Computed values

r2SCAN+D4 gives ScTe2 (P-3m1) a volume of 30 Å³/atom. HSE06 predicts that Na3TlPd10Se12 (Amm2, No. 38) has a net moment of 0.0 μB/atom.